r²SCAN predicts that an O atom (neighbours Zn at 1.85 Å (which has 3 O), In at 2.06 Å (5 O), In at 2.15 Å (5 O); 3.59 Å from the defect) at an O vacancy holding one H (charge 0; as H on metal; the missing O was bonded to 2 In and 1 Zn; nearest metals In at 1.6 Å, Zn at 2.4 Å, In at 2.4 Å, Ga at 3.0 Å and In at 3.7 Å) in amorphous InGaZnO4 with a low mass density of 4.75 g cm⁻³ (remark: not checked against measurements; a learned potential made the glass; it may ionize in a larger cell; this form is never the stable one in HSE06) has a ¹⁷O isotropic hyperfine coupling constant of -60.3 MHz, a principal value of A(¹⁷O) with the smallest magnitude of -48.2 MHz, a ¹⁷O HFC tensor principal value of intermediate magnitude of -48.6 MHz and a largest-magnitude principal value of the ¹⁷O hyperfine tensor of -84.2 MHz.